Task: estimate the r²SCAN result for a pair made of Nb replacing Mo and a S vacancy in molybdenite (MoS₂) (No. 194).
Answer: (-/2-) level relative to the valence band maximum 1.13 eV

Q: What does r2SCAN with HSE06 band edges give for an O vacancy in Aurivillius-phase CaBi₂Ta₂O₉ (No. 36) (position 4a, x/a = 0, y/b = 0.33, z/c = 0.43) (remark: further charges may be stable)?
A: The ZPL (h⁺ capture at q = +1) is 3.69 eV, the dFC (hole capture, initial charge state +1) is 1.16 eV, the ⟨ħω⟩ (h⁺ capture, initial q = +1) is 57 meV, the lower-bound Huang-Rhys factor for capture of a hole by the defect with charge +1 is 20.5, the classical hole capture barrier (q = +1) is 1.37 eV and the emission peak energy for radiative hole capture in charge state +1 is 2.53 eV.

Q: What does r2SCAN with HSE06 band edges give for F replacing S in ordered ZnSe₀.₈S₀.₂ (No. 160) (at the allowed chemical potentials that minimize its formation energy)?
A: The charge-state +1 formation energy (EF at the VB maximum) is -0.34 eV and the charge-state -1 formation energy (EF at the VB maximum) is 3.51 eV.

Q: What does r2SCAN+rVV10 with HSE06 band edges give for Er replacing Tb in Sr₂TbAlSe₅ (No. 36)?
A: The unpaired electron count excluding 4f shells at charge +1 is 1 and the unpaired electron count excluding 4f shells at charge 0 is 0.00.

Task: estimate the r2SCAN with HSE06 band edges result for a Na vacancy in Na₂Ca₃B₅O₈(SO₄)₂(OH)₂Cl (No. 15) (at the allowed chemical potentials that minimize its formation energy) (remark: further charges may be stable).
Answer: formation energy with the Fermi level at midgap -0.20 eV

Q: What does r2SCAN with HSE06 band edges give for Ni replacing Cu in AgCuGa₂Se₄ (No. 82)?
A: The (+/0) level relative to the valence band maximum is 0.61 eV and the (+/0) level's depth below the conduction band minimum is 0.69 eV.

Q: What does r2SCAN with HSE06 band edges give for Al on Zn's site in ZnBe2Se3 (Cc) (in the growth that favours it most)?
A: The charge-state +1 formation energy (EF at the VB maximum) is -1.50 eV and the charge-state -1 formation energy (EF at the VB maximum) is 4.94 eV.

Task: estimate the r2SCAN with HSE06 band edges result for a Ba vacancy in Ba₃SrSb₂O₉ (No. 2) (2i site at (0.36, 0.68, 0.6), under the growth conditions most favorable for the defect).
Answer: formation energy with the Fermi level at midgap 1.06 eV

Task: estimate the r²SCAN result for the (100) face of Tb₅Tl₃ (No. 140) (terminated by Tb over Tl).
Answer: γ_surf 1.22 J/m^2

Task: estimate the HSE06 result for a pair made of a Te substitutional and a Zn substitutional in Si-I (remark: shallow levels aren't counted).
Answer: highest stable charge state 1 e and min. stable charge state 0 e

Q: What does r²SCAN give for the (101̄0) face of Sc₃Mg₃Rh₂ (No. 189) (terminated by half a plane of ScMg over Mg)?
A: The work function φ is 3.34 eV.

Task: estimate the r2SCAN+rVV10 with HSE06 band edges result for a Na vacancy in Na₃SiSe₄ (No. 14) (crystallographic site 4e, x/a = 0.43, y/b = 0.61, z/c = 0.48) (remark: further charges may be stable).
Answer: ZPL of the conduction-band-to-defect transition (initial charge state 0) 1.74 eV, structural relaxation energy after a defect of charge 0 captures an electron 0.51 eV, mean phonon energy Eph for capture of an electron by the 0 charge state 32 meV, lower-bound Huang-Rhys factor for capture of an electron by the defect with charge 0 16.2, configuration-coordinate crossing-point barrier for electron capture by the 0 charge state 0.73 eV and vertical emission energy for radiative electron capture by the 0 state 1.22 eV